First-principles data

Crystal	Case	Theory	Remark	Result
neutral Mg atom interacting with a neutral Ga atom in vacuum	lowest electronic state found, spin-unrestricted	scalar-relativistic r2SCAN	-	Nα − Nβ at R = 0.5 Å 1; Nα − Nβ at R = 0.6 Å 1; Nα − Nβ at R = 0.8 Å 3; Nα − Nβ at R = 0.9 Å 3; Nα − Nβ at R = 1 Å 3; Nα − Nβ at R = 1.1 Å 3
CH3I adsorbed on the Al-terminated (110) surface of γ-TiAl	-	rev-vdW-DF2	-	zero-point energy change on adsorption (ΔZPE) 0.02 eV; net Bader charge of the adsorbate -0.02 e; ΔΦ_ads at an area of 1.37 nm² per adsorbate -0.39 eV; highest harmonic wavenumber of the adsorbate 3105 cm^-1
SiOCH, modeled as methylated amorphous SiO2 with 2.8 Si-CH3 and 1.4 OH per nm²	reaction O-H* + Ru(EtCp)(dmpd) → O-Ru(EtCp)* + Hdmpd (Ru(EtCp)(dmpd) = (2,4-dimethylpentadienyl)(ethylcyclopentadienyl)ruthenium) at a full inhibitor layer of bis(dimethylamino)dimethylsilane (bound by SiMe2(NMe2)2 + H* → SiC4H12N* + C2H7N; 0.7 per nm²), 1.45 nm² cell	r2SCAN+rVV10	not checked against measurements; one patch of a glass that a learned potential made; the slab may have a lower form; the top may be a constrained point on the way into the layer	transition-state level, with the zero of energy at the separated reactants 1.14 eV; change in transition-state energy on inhibition, inhibited minus uninhibited, most favourable site on each surface 0.70 eV
fluorinated (111) surface of cubic bixbyite In2O3, 3.4 F atoms/nm²	reaction In* + F* + HCl(g) → InCl* + HF(g) at a top In atom (originally bonded to 3 O and 3 F), 1.78 nm² cell	r2SCAN+rVV10	not checked against measurements	reaction energy of ligand uptake -0.39 eV